Computed values

ordered Zr0.5Ti0.5O2 (space group C2/m, no. 12), +0.75% biaxial strain in the (010) plane / PET-OMat-S (machine-learned potential) / cell volume per atom: 13.8 Å3/atom
ordered In0.6Ga0.4Sb0.8As0.2 (space group R3m, no. 160) / DFT-r2SCAN (remark: doubtful: it includes the strain energy of another functional's geometry) / formation enthalpy: -0.21 eV atom⁻¹
Nb2CN (space group Cmmm, no. 65) / PET-MAD-S 1.6 (machine-learned potential) / cell volume per atom: 11.2 Å3/atom
GeSn4C (space group P3m1, no. 156) / DFT-r2SCAN / theoretical energy band gap: 0.00 eV
PdAu (space group R-3m, no. 166) / DFT-PBE / mean density of states in a window of roughly ±0.2 eV centred on E_F: 0.636 states/eV per atom / average electron speed at the Fermi level: 5.228 10⁵ m/s
CSi5 (space group P3m1) / DFT-PBEsol / mean density of states in a window of roughly ±0.2 eV centred on E_F: 0.141 states/eV per atom / G_VRH: 55.76 GPa / polycrystalline Young's modulus (Hill): 141.3 GPa / C11: 153.3 GPa / C12: 52.87 GPa / C13: 67.00 GPa
CoAg (space group Cmmm, no. 65) / DFT-r2SCAN / magnetic moment per atom: 0.98 μB per atom
Pd8In3Bi (space group P-6m2) / DFT-PBE / lattice constant a: 4.621 Å / c: 11.44 Å / ρ: 11.03 g cm⁻³ / average nearest-neighbor distance: 2.718 Å
Ba5TbV4O15 (space group P1) / PBE+U / formation enthalpy: -3.01 eV atom⁻¹
PtPdNi2 (space group Cm), spins alternating (100) planes / LAK / magnetic moment per atom: 0.03 μB per atom
ScGe2NbO6 (space group Amm2, no. 38), -1% biaxial strain in the (001) plane / PET-MAD-S 1.6 (machine-learned potential) / E(ε) − E(0): 1.627 meV/atom / half-trace of the in-plane stress tensor (compression negative): -1.894 GPa
WNbS2Se2 (space group P-6m2, no. 187) / DFT-r2SCAN (remark: doubtful: it includes the strain energy of another functional's geometry) / formation enthalpy: -0.89 eV atom⁻¹